DFT results

Si(100)-(2×1) surface with every surface dimer terminated by one Cl per atom, etch step (*Ge)(*Si)SiCl2 + Cl2(g) → (*Si)SiCl3 + *GeCl (Cl2 breaking the Si-Ge back bond; once the site has reacted with 1 Cl2; Ge in place of one of the site's Si neighbours), 1.18 nm² cell by rev-vdW-DF2//r2SCAN+rVV10 (remark: not checked against measurements; includes the strain of a crowded layer) => initial-state adsorption energy E_ads (negative values indicate binding) -0.12 eV, energy change from the separated reactants to the product -2.19 eV
bare Mo(110), Cl atom (bonded to 3 Mo of the surface; one of 2 alike) of the adsorbed product of the step SiH2Cl* → SiH2* + Cl* (earlier: SiH2Cl2 dissociates at its bond to Cl), coverage 0.89 per nm² by PBEsol ΔSCF on r2SCAN+rVV10 geometries (remark: its lab check passed, but had no case like this; the product may have lower forms) => Cl 2p3/2 binding energy (referenced to the Fermi level, calibrated to one measured line) 199.42 eV
clean Ag(111) slab, etch step HCl(g) → Cl (on 3 Ag) + H (on 3 Ag) (HCl breaking its H-Cl bond), 1.15 nm² cell by transition-state theory on rev-vdW-DF2//r2SCAN+rVV10 (remark: not checked against measurements) => log10 r (r in s⁻¹ per free site) from the gas phase at 1 Torr, 25 °C -0.5, log10 r (r in s⁻¹ per free site) from the gas phase at 1 Torr, 250 °C 1.4, log10 r (r in s⁻¹ per free site) from the gas phase at 1 Torr, 600 °C 2.6, log10(k/s⁻¹) from the adsorbed state at 25 °C 5.1, log10(k/s⁻¹) from the adsorbed state at 250 °C 8.0
(001) silicon with a SiO2 overlayer, Si dangling bond (backed by three Si, a model of the Pb1 centre) near the interface, 0.6 Å into the Si from interface 2, total charge 0, reaction: Si-H + HF → Si-F + H2 by RPBE (remark: one path at one site in one model; not checked against measurements) => ΔEIS relative to a lone neutral passivated DB and HF gas 0.37 eV, saddle-point energy measured from the neutral passivated site and a gas-phase HF molecule at infinite separation 1.76 eV, total-energy change from separated reactants to separated products -0.71 eV
Zr-site Ti in free-standing 1T-ZrSe2 single layer by r2SCAN+rVV10 (remark: not checked against measurements) => formation energy when neutral (from hcp Ti and hcp Zr) 0.99 eV
gaseous Ge2, name: digermanium by ωB97X-D3(BJ) => Ge–Ge distance 2.332 Å
thermal-mode ALD Ru on Ru(0001) (precursor: RuH2(PF3)4, co-reactant: O2), doses: 10 Pa for 2 s then 100 Pa for 10 s, with 5 s purges by a mean-field microkinetic model on r2SCAN+rVV10//rev-vdW-DF2 (worse than guessing on published processes) (remark: this model missed its lab check; unlimited, CVD-like growth from an endless supply of gas, with solid RuO2 favoured; not yet steady) => net Ru growth per cycle at 100 °C 0.32 atoms/nm², net Ru growth per cycle at 200 °C 0.46 atoms/nm²
Si-Ge bond breaking by HCl(aq) in SiGe modeled as a SiH2(GeH3)-GeH3 cluster, 3 further explicit waters, etchant at 1 mol/L, its parts already together, direct path with no adduct by ωB97M-V/SMD//B3LYP-D4 (remark: this method missed its lab check; rough, as its top isn't a saddle; ωB97M-V's barriers for Ge and SiGe are far above those from measured etch rates) => gas-phase electronic contribution to the activation free energy at 25 °C 81.2 kJ/mol, continuum solvation component of the Gibbs free energy barrier at 25 °C 2.4 kJ/mol, zero-point correction to the Gibbs free energy barrier at 25 °C -10.1 kJ/mol, thermal enthalpy contribution to ΔG‡ at 25 °C 9.1 kJ/mol, entropic contribution (−TΔS‡) to the Gibbs free energy of activation at 25 °C 28.6 kJ/mol
gaseous HfHF, name: fluorohydridohafnium by ωB97M-V without VV10//ωB97X-D3(BJ) (remark: spin-contaminated) => μ_tot 1.41 D
a-InGaZnO (In:Ga:Zn = 1:3:2), Ga atom (bonded to 4 O at 1.82 to 1.92 Å), defect-free, quenched sample 2 by LAK on r2SCAN geometries (remark: such values missed their lab check; a learned potential made the glass) => gallium-71 quadrupolar coupling C_Q -10.6 MHz
[Co(C2H4NO2)2(H2O)2] species in an aqueous medium, octahedral, quartet, ligand bound by 2 amine N and 2 carboxyl O; ligand, in any protonation state: glycinate by B3LYP-D4/C-PCM with no outer waters => maximum harmonic frequency ω_max 3833 cm^-1
Cl substituting for Co at the coincidence interface of Si-terminated CoSi2(111) with N-terminated wurtzite AlN(000-1), substituting for Co 1.1 Å from the interface plane, one solute atom per 1.10 nm², matched at 9:13 surface cells, rotated by 13.9°, AlN strained by 0.7% and 0.7% by DFT (r2SCAN) (remark: not checked against measurements; an idealized interface, with no sites tried inside the AlN) => impurity segregation energy with respect to a substitutional lattice site in bulk CoSi2 (negative if bound) -1.08 eV
gas-phase reaction WCl5(OEt) → WCl5 + OEt by a collision-limit estimate on CCSD(T)//PBE0-D3(BJ) (remark: not checked against measurements; spin-orbit coupling is treated only roughly) => common logarithm of an upper bound on the high-pressure-limit rate constant in s⁻¹ at 200 °C -11.2, common logarithm of an upper bound on the high-pressure-limit rate constant in s⁻¹ at 300 °C -5.8, common logarithm of an upper bound on the high-pressure-limit rate constant in s⁻¹ at 400 °C -2.0
reduced-density amorphous InGaZnO4 (ρ = 5.53 g cm⁻³), O atom (bonded to 3 In; 3.23 Å from the defect) at an O vacancy (charge 0; the missing O was bonded to 2 In and 2 Zn; nearest metals In at 1.6 Å, In at 1.9 Å, Zn at 2.4 Å, Zn at 3.1 Å and Ga at 3.6 Å) by HSE06 on r2SCAN geometries (remark: such values missed their lab check; a learned potential made the glass) => ¹⁷O quadrupolar coupling constant C_Q 4.15 MHz
fluorinated bixbyite In2O3(111) with 3.4 F/nm², reaction In* + 3 F* + C2H6(g) → In vacancy + InF2(C2H5)(g) + HF(g) at a top In atom (originally bonded to 3 O and 3 F), 1.78 nm² cell by ωB97M-V//r2SCAN+rVV10 (remark: r2SCAN+rVV10 missed its lab check on which materials etch) => total reaction energy per atom removed 7.08 eV
clean amorphous HfO2 surface, reaction Hf(CH3COO)4* + 4 H* (on O) → Hf vacancy holding 4 H + Hf(CH3COO)4(g) at a top Hf atom (originally bonded to 5 O), 1.19 nm² cell by RPBE//r2SCAN+rVV10 (remark: not checked against measurements; a state may be metastable; crowded by its periodic images; one patch of a glass that a learned potential made) => energy change on desorption of the etch product -0.28 eV
tetragonal (P42/nmc) Hf0.5Zr0.5O2 with La on 6.25% of the cation sites, Si on 3.12% of the cation sites and compensating vacancies on 1.56% of the O sites, stress-free, one quasi-random Zr15Hf14La2SiO63 cell by HSE06 on r2SCAN+rVV10 geometries (remark: not checked against measurements) => offset of the highest occupied level from that of the polar Pca2_1 phase, aligned at the anions -0.14 eV, E_CBM − E_CBM(polar Pca21 phase), aligned at the anions 0.19 eV
gaseous TiCl3(OtBu), name: (tert-butoxo)trichlorotitanium by ωB97X-D3(BJ) => Ti–Cl distance (center to ligand) 2.188 Å, r(Ti-O) 1.705 Å, θ_min(Cl–Ti–Cl) 110 deg, maximum Cl-Ti-Cl angle 111 deg, smallest ∠(Cl–Ti–O) 108 deg, θ_max(Cl–Ti–O) 109 deg
ThCr2Si2-type Rh2BaAs2 (space group I4/mmm), r2SCAN structure by HSE06 + Boltzmann transport with a constant mean free path (remark: not checked against measurements) => orbital magnetoresistance with the field perpendicular to the current (three-axis average, field × mean free path = 100 T nm) 0.55 %, orbital magnetoresistance with the field perpendicular to the current (three-axis average, field × mean free path = 1000 T nm) 25 %, orbital contribution to the longitudinal magnetoresistance at Bλ = 100 T nm, averaged over x, y and z 0.29 %, orbital contribution to the longitudinal magnetoresistance at Bλ = 1000 T nm, averaged over x, y and z 12 %
Al7InN8 (space group Cm), substitutional Mg impurity at the Al site (MgAl), an ordered alloy, on the 2a site with 4 N neighbours at a mean 1.91 Å by r2SCAN with HSE06 band edges + a polaron self-interaction correction (remark: may be too deep; the host's gap may be too narrow; this method missed its lab check) => acceptor level (0/-1) above Ev 0.87 eV, acceptor level (0/-1) below Ec 3.66 eV
oxidation of the Al–Sb bond in the AlSb cluster model Al(OH)2(H2O)-SbH2 by Br2 in aqueous solution, 3 further explicit waters, etchant at 1 mol/L, one-step oxidation by ωB97M-V/SMD//B3LYP-D4 (remark: this method missed its lab check; includes the metal's uptake of water; the metal may hold too few waters) => reactant complex (RC) electronic energy relative to infinitely separated reactants -67.0 kJ/mol, electronic energy of the transition state relative to the separated reactants (Sb-Br forms, Al-Sb breaks and Br-Br breaks) -45.3 kJ/mol, Eel(product complex) − Eel(separated reactants) -412.4 kJ/mol
hydrogenated amorphous silicon, with 10% H (modelled as H12Si108), reaction Si-H + HF → Si-F + H2 of one molecule with one Si-H bond, at one 1.5 Å bond picked for a low product, with the attacked Si bonded to 1 H and 3 Si, and the leaving H to 1 Si, in the product by r2SCAN+rVV10 (remark: a learned potential made the glass) => Si···F separation of the attacked centre and the guest molecule's F 1.63 Å
SiO2 glass of ordinary density modelled by the bond-switching method, one triplet O2 molecule, at one cell's bottleneck, in a ring of 9 Si and 9 O atoms, centred 1.98 Å from the nearest atom of the undisturbed glass, closest contact O to O 2.49 Å by r2SCAN on r2SCAN+rVV10 geometries (remark: the same calculation in r2SCAN+rVV10 missed its lab check on average over such films; the glass is a bond-switching model; the search can miss sites where the gas takes an electron or reacts) => activation energy for permeation, from the gas phase to the top of the easiest path through the glass 0.94 eV, ETS − E_min for diffusion (TS: highest point of the easiest path through the glass, min: lowest-energy site) 1.03 eV
hydroxylated monoclinic ZrO2(-111) with 4.5 bridging OH nm⁻², reaction Mo(C6H6)2 → Mo(C6H6)* + C6H6, 1.33 nm² cell by HSE06-D3(BJ)//r2SCAN+rVV10 (remark: r2SCAN+rVV10 missed its lab check on barriers; a lower path may exist; a structure isn't fully relaxed; from a constrained structure, not a true saddle) => transition-state energy referenced to the reactants at infinite separation 1.12 eV
substitutional Cl on the Al site of the Σ9(221)[1-10] symmetric tilt grain boundary in CsCl-type RuAl, 1.25 solute atoms per nm² by r2SCAN + Landauer transport (remark: this method missed its lab check on pure metals' clean boundaries; may not be converged) => added area-specific resistance vs. the undoped boundary 0.271 fΩ m², areal resistance 1.12 fΩ m², mean electron reflectance 60.7 %, specific Landauer conductance (per unit area) 0.5416 ×10¹⁵ S/m²
Al at the Σ9 (111)/(-1-15)[1-10] asymmetric tilt grain boundary in fcc Cu, 1.0 solute atoms per nm² by DFT (r2SCAN) (remark: this method missed its lab check; a lower structure may exist) => solute segregation energy from its most stable site in bulk Cu to the most favourable segregation site (negative for exothermic segregation) -0.16 eV
CH3CH2C(C)(O)CHCHC adsorbed on Rh(211) by rev-vdW-DF2 => net QTAIM charge on the adsorbate -1.03 e, work-function difference between the surface with and without the adsorbate, one adsorbate per 1.07 nm² -0.47 eV, upper end of the adsorbate's harmonic vibrational spectrum 3085 cm^-1
RuSb (space group Pnma), r2SCAN structure, axes b < a < c by DFT-PBEsol => specific Sharvin conductance, (001) plane 0.558 ×10¹⁵ S/m², specific Sharvin conductance, (100) plane 0.524 ×10¹⁵ S/m², specific Sharvin conductance, (010) plane 0.709 ×10¹⁵ S/m², specific Sharvin conductance, (110) plane 0.686 ×10¹⁵ S/m², specific Sharvin conductance, (101) plane 0.509 ×10¹⁵ S/m², specific Sharvin conductance, (011) plane 0.713 ×10¹⁵ S/m²
GaAl7N8 (space group Cm), interstitial W, an ordered alloy by DD-RSH-CAM (remark: a lower state may be missing; spin-orbit coupling matters here, and is left out; less sure for a partly filled d or f shell; a charge may not be stable; this method missed its lab check) => transition level (0/-2) above Ev 5.75 eV, transition level (0/-2) below Ec 0.24 eV
a-InGaZnO (In:Ga:Zn = 1:1:4), O atom (bonded to 1 Ga and 3 Zn; 3.28 Å from the defect) at an O vacancy (charge 0; the missing O was bonded to 1 In and 3 Zn; nearest metals Zn at 1.5 Å, Zn at 1.7 Å, Zn at 1.8 Å, In at 2.3 Å and Zn at 3.3 Å) by DFT (r2SCAN) (remark: not checked against measurements; a learned potential made the glass; with the core hole its sign may differ) => O 1s binding energy shift in the initial-state approximation, relative to the O mean in the pristine film 0.50 eV, initial-state ΔBE(O 1s) vs. the same atom without the defect 0.30 eV
bilayer of α-In2Se3 (fourfold side down) on α-In2Se3 (fourfold side up) sliding from AcBbA BaAcB to AcBbA CbBaC stacking, sites lettered from the bottom, anions in capitals by DFT (LDA) (remark: not checked against measurements) => lattice parameter fixed to that of the isolated monolayer 3.982 Å, peak interlayer shear stress (out of AcBbA CbBaC stacking) 439 MPa
Al substituting for one Mo atom at a depth of 0.6 Å in Si-terminated Mo3Si(110) by rev-vdW-DF2 => h_Al above the clean-surface top atomic plane -0.53 Å, deviation of the aluminum atom from the regular lattice position 0.14 Å, r(Al–nearest Si) 2.62 Å, r(Al–nearest Mo) 2.64 Å, net Bader charge of Al 1.42 e, Δr_max (host atoms) 0.06 Å